First-principles data

When La2GaNiB2N2 (space group P-4m2) is calculated with hybrid DFT (HSE06), the elastic constant C33 is 287.1 GPa, the elastic constant C44 is 80.87 GPa, the Poisson's ratio (Hill average) is 0.263, the longitudinal speed of sound in a polycrystal is 6.120 km/s, the transverse speed of sound in a polycrystal is 3.471 km/s and the elastic Debye temperature is 481.9 K.